DFT results

PBE predicts that an ultrathin sheet of rucklidgeite (PbBi2Te4) (2-layer-thick film) has a calculated lowest direct band-gap energy E_dir of 0.598 eV. HSE06@PBE gives the (001) face of ferruccite (sodium tetrafluoroborate) (10.3 Å thick) a calculated lowest direct band-gap energy E_dir of 10.32 eV. PBE0@PBE gives the (110) face of zinc oxide (F-43m) (8.2 Å thick) a calculated lowest direct band-gap energy E_dir of 3.550 eV. In the lab, bulk ZnO (zinc blende, F-43m) shows a band gap of 3.27 eV. PBEsol gives Al6P4SbAs (Cm) a calculated lowest direct band-gap energy E_dir of 0.992 eV. PBEsol predicts that the (11-20) surface of InAl2P2As (P3m1) (4.0 Å film) has a calculated lowest direct band-gap energy E_dir of 2.086 eV. optB86b-vdW predicts that Cd2SSe (P3m1) has a calculated lowest direct band-gap energy E_dir of 0.633 eV. PBE gives a (001)-oriented slab of tantalum(V) nitride (around 10 angstroms thick, outermost tantalum swapped out for niobium) a calculated lowest direct band-gap energy E_dir of 1.385 eV. HSE06@PBE predicts that sodium sulfide (Pnma) has a calculated lowest direct band-gap energy E_dir of 3.229 eV. PW91 predicts that a (010)-oriented slab of indium gallium aluminum arsenide InGaAlAs3 (t_film ≈ 10 Å, surface ∥ parent {100}_tet, Sb replacing the outermost As) has a calculated lowest direct band-gap energy E_dir of 0.452 eV. HSE06 predicts that the (10-10) face of rubidium hexafluorostannate (P-3m1) (10.7 Å thick) has a calculated lowest direct band-gap energy E_dir of 7.604 eV. HSE06@PBE predicts that the (111) face of antifluorite rubidium sulfide (9.0 Å thick) has a calculated lowest direct band-gap energy E_dir of 2.804 eV. HSE06@PBE gives CaHfO2F2 (R3m) a calculated lowest direct band-gap energy E_dir of 7.683 eV.